Calculated properties

crystal; space group; system; theory; remark; result
wurtzite BeO; P6₃mc; Si substituting for Be (SiBe), charge +2, no free-carrier scattering, 1e20 defects/cm³; r²SCAN + T-matrix and Boltzmann transport; "this method missed its lab check on dopants that give free carriers; the defect's scattering is probably a little low"; "average rate of phonon scattering by defects at 3 THz 0.41 ns⁻¹; average rate of phonon scattering by defects at 4 THz 1.6 ns⁻¹; average rate of phonon scattering by defects at 6 THz 12 ns⁻¹; average rate of phonon scattering by defects at 8 THz 67 ns⁻¹; average rate of phonon scattering by defects at 12 THz 88 ns⁻¹; average rate of phonon scattering by defects at 16 THz 170 ns⁻¹"
amorphous In-Ga-Zn oxide (In:Ga:Zn = 4:1:1); -; "In atom (bonded to 6 O; 3.63 Å from the defect) at interstitial H (charge -1; as H on metal; nearest metals In at 1.9 Å, In at 2.2 Å, In at 2.5 Å, In at 2.6 Å and Zn at 3.2 Å)"; r²SCAN; "such values missed their lab check, which had only other elements; a learned potential made the glass; usually not the lowest form at this charge; includes a lasting rearrangement of the glass"; "indium-115 quadrupolar coupling C_Q 195 MHz; asymmetry parameter η of the electric field gradient tensor 0.68"
clean (0001) facet of Ru; -; "reaction HfCp(NMe2)3 → Hf(C5H5)(NMe2)2* + NMe2* (HfCp(NMe2)3 = (cyclopentadienyl)tris(dimethylamido)hafnium) at a full inhibitor layer of ethanol (bound by EtOH → C2H5O* + ½ H2; 5.7 per nm²), less one molecule per cell,, 1.57 nm² cell"; r²SCAN+rVV10; "not checked against measurements; an unconfirmed saddle; the inhibitors move aside, over an unknown barrier"; "transition-state energy relative to the separated reactants 0.71 eV; activation barrier relative to the adsorbed state 1.41 eV; change in transition-state energy due to the inhibitor (inhibited − uninhibited, most favorable site on each) 3.19 eV"
3C-SiC (F-43m) containing 3.0×10²¹ cm⁻³ of substitutional Bi_C (6.25% of the C sublattice); -; periodic array of neutral dopants, at the undoped r2SCAN lattice, no spin-orbit coupling; LAK on r²SCAN geometries; "not checked against measurements; one dopant per cell can't show mixed charge states"; number of conduction-band electrons per donor 1
the aqueous cleavage of the Si-O bond of Si(OSiH3)F2-OSiH3 (a cluster model of SiO2) by HF; -; 4 further explicit waters, etchant at 1 mol/L, associative path; ωB97M-V/C-PCM//B3LYP-D4; this method missed its lab check; "relative Gibbs energy of TS4 (Si-O bond breaking, 25 °C, separated reactants set to zero) 44.6 kJ/mol; G_rel of the product complex (25 °C, reference: infinitely separated reactants) 42.2 kJ/mol"
GaS monolayer, free-standing, with one top-side S point vacancy and one Ga atom; -; -; r²SCAN+rVV10; "this method missed its lab check; may not be converged"; "adsorption energy at the most stable site, relative to the isolated atom (positive = bound) 2.13 eV; relative energy of the permeation transition state (reference: isolated atom) 0.58 eV; lowest-energy-site energy with respect to bulk gallium 0.90 eV; transition-state energy for passing through the sheet, relative to bulk Ga 3.61 eV; most favourable site energy, adatom on the perfect sheet taken as zero -1.36 eV; relative energy of the pass-through transition state (zero: adatom on pristine sheet) 1.36 eV"
the reaction AlH(CH3)* → AlH* + CH3* on Al/Sc-terminated Al3Sc(111); -; -; harmonic transition-state theory on optB88-vdW//rev-vdW-DF2; the same calculation in rev-vdW-DF2 missed its lab check on barriers; "log10(k_1/s⁻¹), forward step, T = 200 °C -1.5; log10(k_1/s⁻¹), forward step, T = 300 °C 0.9; log10(k_1/s⁻¹), forward step, T = 400 °C 2.5; log10 of the site-normalized backward rate constant in s⁻¹ at unit coverages, 300 °C 5.6"
native cobalt oxide, modelled as wurtzite CoO(0001) with 5.7 bridging OH/nm²; -; reaction MoO2Cl2 → MoO2Cl* + Cl*, 1.40 nm² cell, gas at 10 Pa; transition-state theory on rev-vdW-DF2//r²SCAN+rVV10; "this method missed its lab check on sticking probabilities; includes a rearrangement of the surface; other bonds change too; the product can fall back, so it assumes a further step that takes 1 s; this method nearly closes the oxide's gap"; "log10 of the net turnover frequency in s⁻¹ at 150 °C, neglecting competing reactions 1.6; log10 of the net turnover frequency in s⁻¹ at 250 °C, neglecting competing reactions 1.4; log10 of the net turnover frequency in s⁻¹ at 350 °C, neglecting competing reactions 1.3; log10 of the net turnover frequency in s⁻¹ at 450 °C, neglecting competing reactions 1.2"
amorphous phase of InGaZnO₄ (270 K/ps quench); -; "O atom (bonded to 1 In, 1 Ga and 1 Zn; 3.28 Å from the defect) at an O vacancy holding two H (charge 0; as two H on metals; the missing O was bonded to 3 Zn; nearest metals Zn at 1.6 Å, Zn at 2.1 Å, Zn at 2.3 Å, Zn at 3.1 Å and In at 3.7 Å)"; r²SCAN; "such values missed their lab check; a learned potential made the glass"; "¹⁷O QCC (C_Q) 5.15 MHz; asymmetry parameter η of the electric field gradient tensor 0.67"
an extra Cs atom in organosilicate glass (SiCOH) with CH2 as a quarter of its bridges; -; Fermi level at mid-gap; r²SCAN+rVV10 on r²SCAN geometries; "not checked against measurements; the glass is a bond-switching model"; minimum-energy charge state q 1 e
an extra Cu atom in amorphous SiOₓ with x = 1.5; -; charge +1, mean over cells; r²SCAN; the glass is a bond-switching model; "M_tot (initial state of migration) 0 μ_B; first-neighbor distance of Cu at the starting point of the migration path 1.98 Å; host strain energy at the start of the migration path 0.55 eV"
wurtzite CdSe; P6₃mc; Zr substituting for Cd (ZrCd), in the growth that favours it most, with chemical potentials relative to the elements of -1.84 eV for Zr and 0 eV for Cd; r²SCAN+rVV10 with HSE06 band edges; not checked against measurements; "defect formation energy at the valence band maximum (q = +2) -1.25 eV; E_form (E_F at midgap) 0.33 eV"
hydroxylated α-Al2O3(0001), with 15.3 bridging OH per nm²; -; "O atom (in C3H7AlO; bonded to C and Al) of the adsorbed product of the step O-H* + O-AlMe(OiPr)* → (O)2Al(OiPr)* + CH4 (earlier: AlMe2(OiPr) monomer binds at O-H and loses Me as CH4), coverage 0.73 per nm²"; r²SCAN on r²SCAN+rVV10 geometries; the product may have lower forms; "net Bader charge of the oxygen atom in the ground state -1.41 e; net Bader charge of the core-ionized oxygen atom, core-hole charge included -0.77 e; increase in the adsorbate's Bader electron population with the core hole (an overestimate of the charge transfer) 0.12"
the reaction Ni(CH2CHCH2)2* + O* → Ni(CH2CHCH2)(CH2CHCH)* + OH* on Ni(111); -; -; harmonic transition-state theory on rev-vdW-DF2; this method missed its lab check on barriers; "log10 of the forward rate constant in site⁻¹ s⁻¹ at 200 °C and unit coverages 3.3; log10 of the forward rate constant in site⁻¹ s⁻¹ at 300 °C and unit coverages 5.0; log10 of the forward rate constant in site⁻¹ s⁻¹ at 400 °C and unit coverages 6.3; log10 of the site-normalized backward rate constant in s⁻¹ at unit coverages, 300 °C 2.1"
the first transition state in the aqueous cleavage of the Si-N bond of Si(OH)3-N(CH3)2 (a cluster model of SiCN) by H3PO4; -; "3 further explicit waters, etchant at 1 mol/L, associative path; at this point: Si-O forms"; ωB97M-V/SMD//B3LYP-D4; -; "Si(central)–N(leaving) Wiberg index 0.53; IAO charge on the central Si atom 1.88 e; IAO charge on the leaving N -0.49 e; WBI(Si–O, forming) 0.09"
TiO₂ in the rutile structure with Sc on 2 of the Ti sites and 1 O site left vacant in 8 formula units; -; lowest arrangement found, (110) film clamped to the lattice of MoO2, space group Cm; DD-PBE0 on r²SCAN+rVV10 geometries; "not checked against measurements; for one orientation of the dopants"; computed band gap 4.32 eV
gas-phase dissociative ionization e⁻ + ZnCl(OiPr) → ZnCl + OiPr⁺ (rearranged) + 2 e⁻; -; -; B2GP-PLYP-D3(BJ)//ωB97X-D3(BJ); not checked against measurements; thermochemical onset at 0 K 9.24 eV
addition MoOCl₄(g) + SiH₄(g) → MoH(SiH₃O)Cl₄(g); -; -; ωB97X-D3(BJ); a species has a lower, rearranged form; "separation in the product of the silicon and hydrogen atoms whose bond was cleaved 4.27 Å; Si–H Mayer bond order in the product (broken bond) 0.00; newly formed Mo–H bond distance in the product 1.62 Å; Mayer bond order (MBO) of the newly formed Mo–H bond in the product 0.86; newly formed Si–O bond distance in the product 1.69 Å; Mayer bond order (MBO) of the newly formed Si–O bond in the product 0.89"
amorphous 1:3:6 indium-gallium-zinc oxide; -; O atom (bonded to 1 Ga and 2 Zn at 1.79 to 2.04 Å), defect-free, quenched sample 3; HSE06 on r²SCAN geometries; "such values missed their lab check; a learned potential made the glass"; ¹⁷O QCC (C_Q) 4.72 MHz
decomposition of chemisorbed or physisorbed Si₂H₆ to surface-bound SiH₃SiH₂ and H on Co/Si-terminated CoSi₂(110); -; -; harmonic transition-state theory on r²SCAN+rVV10//rev-vdW-DF2; "the same calculation in rev-vdW-DF2 missed its lab check on barriers; a bond is so stretched that an adsorbate may be little more than its pieces; it probably has a faster way to split; no saddle was found on the path; a reactant or product has no intact minimum; further bonds break past the saddle"; log10 of the site-normalized backward rate constant in s⁻¹ at unit coverages, 300 °C -4.6
gaseous LiI; -; name: lithium iodide; CCSD(T)//ωB97X-D3(BJ); not checked against measurements; "VIE 8.40 eV; adiabatic ionization energy 8.17 eV; VEA 0.67 eV; electron affinity E(optimized neutral) − E(optimized anion) 0.75 eV; vertical photodetachment energy of the anion 0.76 eV"
low quartz (SiO₂); -; pair made of a H interstitial and F substituting for O (Hᵢ–F_O), charge -1, spin 1/2, about C1 symmetry, nucleus: F with 1 Si at 1.68 Å, part of the defect, 2.79 Å from the atom with the most spin; r²SCAN on HSE06 geometries; this charge is never the stable one; local spin population from Voronoi analysis 0.041 electrons
Al₃Ti; I4/mmm; (211) slab, outer planes as cut: Ti/Al/Al/Al at depths of 0.0/0.4/0.8/1.3 Å, axes: 3.8 × 3.8 × 8.6 Å; optB88-vdW//rev-vdW-DF2; not checked against measurements; surface energy σ (at mid-range chemical potentials) 2.19 J/m2
wurtzite GaN; P63mc; P on N's site next to interstitial H, charge -1, Cs symmetry; HSE06 at r²SCAN's lattice; -; shortest H–Ga bond length at the defect 1.639 Å